Computed values

HSE06 run on GaAs, Ta interstitial, global-minimum configuration found for each charge state finished: isotropic principal value of the elastic dipole (positive if it expands the crystal) (charge +2, Fermi level at the valence band top) = 7.5 eV